Computed values

amorphous InGaZnO4 with 6.9 OH per nm², Ga atom (in C2H6GaO; bonded to C and O, and to 2 O of the surface) of the adsorbed product of the step O-GaEt2* + H2O → O-GaEt(OH)* + C2H6 (earlier: GaEt3 binds at O-H and loses Et as C2H6), coverage 0.86 per nm² / HSE06 ΔSCF on r2SCAN+rVV10 geometries (remark: its lab check passed, but had no case like this; one small patch, and a learned potential made the glass; the surface is metastable, as it has a lower form; the product may have lower forms) / core-level Ga 2p3/2 binding-energy shift (relative to the substrate's own line): 0.59 eV